Crystal, Theory, Crystallographic density Dx [g/cc], Energy above the lowest-energy combination of other phases [meV atom⁻¹], Cohesive energy per atom [eV per atom], Electronic density of states at the Fermi level N(EF) [per eV per atom]
Cu2MnAl-type Ti₂FeGa, DFT (r2SCAN), 6.20, 52, 4.57, 0.57